Computed values

crystal  symmetry  method  result  expt.
NiMn4O8  C2/m  r²SCAN+U  average net Bader charge per Ni atom 1.33 e; average net Bader charge per Mn atom 1.88 e; average net Bader charge per O atom -1.10 e  -
AlRhO2  P63/mmc  r²SCAN  ε_1 at 633 nm -4.2; ε_2 at 633 nm 2.7  -
rhombohedral I2Pb2Po  R-3m  r²SCAN+rVV10  m_e* in the ab plane 0.18 m0; effective electron mass in the c direction 1.6 m0  -
AcGa(PO4)2  P-3  r²SCAN  V_zz at the P nucleus -0.191 ×10²¹ V/m²; η of the EFG at P 0.00  -
hexagonal EuInPd  P-62m  r²SCAN  first-neighbor distance r(Pd–In) 2.83 angstrom; first-neighbor distance r(Eu–Pd) 3.11 angstrom  -
orthorhombic CaGaLuO4  Pnma  r²SCAN  electron effective mass along [010] 0.40 m0; electron effective mass along [100] 0.43 m0; effective electron mass in the c direction 0.44 m0  -
PdPt3Zn7  Cmcm  r²SCAN  density of states at the Fermi level 0.26 per eV per atom  -
hexagonal FrGdO2  P6_3/mmc  r²SCAN  theoretical min. direct gap 3.12 eV; theoretical E_g^SOC 3.08 eV  -
trigonal Cl6NiRbRu  P312  r²SCAN+U+rVV10  conduction-band density-of-states effective mass 13 m0; conduction-band effective DOS at 300 K 1.2e+21 cm^-3; energy of the next same-spin conduction band above the lowest conduction band 1.35 eV; effective mass (holes) 13 m0; hole DOS effective mass 10 m0; 300 K effective density of valence-band states N_V 8.1e+20 cm^-3  -
orthorhombic AuClRb2  Cmcm  r²SCAN+rVV10  atomic volume 35 Å3/atom  -
hexagonal GeNi3Sc2  P6_3/mmc  r²SCAN  atomic volume 14 Å3/atom  -
monoclinic I6KPd  C2/m  r²SCAN+rVV10  N(E_F) with SOC 0.71 per eV per atom  -
cubic AlAuTi  F-43m  r²SCAN  stiffness coefficient c11 189 GPa; stiffness coefficient c12 102 GPa; stiffness coefficient c44 77.4 GPa  -
monoclinic CoPSc  P2_1/m  r²SCAN  formation energy per atom -1.1 eV/atom  -
monoclinic As2Ba2CuO8  C2/m  r²SCAN  net spin moment 0.0 μB per atom  -
orthorhombic Br3ClRu  Cmcm  HSE06  theoretical min. direct gap 1.85 eV  -
tetragonal AuCu4Y5  P4/mmm  r²SCAN  formation energy per atom -0.4 eV/atom  -
TlIO3  R3m  r²SCAN  conduction-band density-of-states effective mass 0.94 m0; conduction-band effective DOS at 300 K 2.3e+19 cm^-3; energy separation to the next conduction band 0.00 eV; effective mass (holes) 1.7 m0; hole DOS effective mass 1.9 m0; 300 K effective density of valence-band states N_V 6.7e+19 cm^-3  -
Y2Zr8O19  P-4m2  HSE06  theoretical min. direct gap 3.85 eV; theoretical E_g^SOC 3.68 eV  Zr0.8Y0.2O1.9 (alloy, Fm-3m): optical gap 6.0 eV (direct allowed transition fit; aerosol-assisted CVD film, Tauc plot)
orthorhombic Mo2NiRe2S8  Imm2  r²SCAN  energy offset ΔE to the next same-spin valence band 0.01 eV  -
monoclinic BiO6ScSr2  P2_1/c  r²SCAN  conduction-band density-of-states effective mass 0.83 m0; conduction-band effective DOS at 300 K 1.9e+19 cm^-3; energy separation to the next conduction band 0.00 eV; effective mass (holes) 4.3 m0; hole DOS effective mass 11 m0; 300 K effective density of valence-band states N_V 9.1e+20 cm^-3  -
monoclinic InMg8Rh2  C2/m  r²SCAN  formation energy per atom -0.2 eV/atom  -
tetragonal CrMoSi4  P4/mmm  r²SCAN  reflectivity at 450 nm 50 %; reflectivity at 550 nm 47 %; reflectivity at 633 nm 45 %; reflectivity at 650 nm 44 %  -
rhombohedral Ba3Pt2  R-3c  r²SCAN  PDOS(E_F) of barium 5d orbitals per eV per atom of Ba 0.50; PDOS(E_F) of platinum 5d orbitals per eV per atom of Pt 0.056  -
monoclinic CrCuSe3Sr  P2_1/m  r²SCAN  energy above the convex hull 40 meV/atom; cohesive energy per atom 3.96 eV/atom; density ρ 5.57 g/cm³  -
monoclinic AgCa4Ir  C2/c  r²SCAN  ρλ along the worst axis 32.8 ×10⁻¹⁶ Ω m²  -
orthorhombic FMoNa3O4  Pnma  r²SCAN  shear elastic modulus 22.1 GPa; modulus of elasticity 55.7 GPa; Poisson's ratio 0.26; density ρ 3.10 g/cm³; bulk modulus of elasticity 36.8 GPa; universal anisotropy index A^U 0.35  -
orthorhombic BaCdP2Rb2  Pmc2_1  r²SCAN+rVV10 shifted to the HSE06 gap  RI at 589 nm (along a) 3.69; n_b(589 nm) 3.14; n_c(589 nm) 3.62  -
monoclinic F6HgSiTl2  C2/m  r²SCAN  first-neighbor distance r(Si–F) 1.70 angstrom; first-neighbor distance r(Tl–F) 2.70 angstrom; first-neighbor distance r(Hg–F) 3.23 angstrom  -
Au4Al  P213  r²SCAN  ε_1 at 633 nm -14; ε_2 at 633 nm 23  -
monoclinic Ga4SnTe7  Pc  r²SCAN+rVV10  average net Bader charge per Ga atom 0.68 e; average net Bader charge per Sn atom 0.70 e; average net Bader charge per Te atom -0.49 e  -
MgNi2P  Cmcm  r²SCAN  position of the reflectivity dip 410 nm; reflectance at the dip 36 %  -